Calculated properties

| Compound | Space group | Theory | Remark | Longitudinal speed of sound in a polycrystal [km/s] | Transverse speed of sound in a polycrystal [km/s] | Elastic Debye temperature [K] |
|---|---|---|---|---|---|---|
| ZrS2 | Fd-3m | PBEsol | - | 4.593 | 2.741 | 319.3 |
| Cs4KAu5 | P4/mmm | WC | - | 1.982 | 1.129 | 115.7 |
| Ga3Al2NP4 | C2 | MACE-MPA-0+D3(BJ) (machine-learned potential) | - | 6.559 | 3.499 | 445.2 |
| NiFe5 | C2/m | PBEsol | not the ground state | 7.187 | 4.176 | 640.2 |